According to r2SCAN+rVV10 with HSE06 band edges, a K_{i} center in 2H-molybdenum diselenide (with the pure elements as reservoirs) (remark: a lower state may be missing; not converged with the cell's size; not checked against measurements) has a defect formation energy at mid-gap of 0.89 eV and an energetically most favorable charge state, Fermi level halfway between VBM and CBM of 1 e. According to transition-state theory on RPBE with PBEsol's prefactor, one adsorbed zinc atom at a step with a triangular microfacet (B type) on the (111) surface of palladium (remark: the same calculation in r2SCAN+rVV10 missed its lab check on barriers; the slab's magnetism may be an artefact) has a rate constant k(25 °C) per path for hops along the step's lower edge of 1.5e+08 s⁻¹, a rate constant k(100 °C) per path for hops along the step's lower edge of 9.9e+08 s⁻¹, a rate constant k(250 °C) per path for hops along the step's lower edge of 8.8e+09 s⁻¹ and a rate constant k(400 °C) per path for hops along the step's lower edge of 3e+10 s⁻¹. At the DFT-r2SCAN level, Zn on Hf's site near the interface of amorphous HfO2 on amorphous In3GaZn2O8 (2.5 Å into the amorphous HfO2 from interface 2, at a site bonded to 7 O) (remark: one site in one model; a metastable level in HSE06; the same calculation in HSE06 missed its lab check) shows a defect level (-1/-2) above E_V of a-In3GaZn2O8 of 0.34 eV. According to RPBE + harmonic transition-state theory on rescaled r2SCAN geometries and vibrations, F_{i} migration in Ta4N3 (I4/mmm) (on the way F takes a site of N and pushes that atom out, in the fastest direction, nearly isotropic, under 1 bar of F2, as if the solution stayed dilute and no compound formed) (remark: not checked against measurements) has a log10 permeability in atoms/(m·s) at 100 °C of -21.3, a log10 permeability in atoms/(m·s) at 400 °C of -3.7 and a log10 permeability in atoms/(m·s) at 800 °C of 4.5.